Computed values

Ba4In2O (space group I41/amd) / SevenNet-0 (machine-learned potential) (remark: doubtful: it relaxed to a cell whose proportions differ from the given one's by over 8%; without LO-TO splitting) / highest-frequency Γ mode without LO–TO splitting: 206 cm-1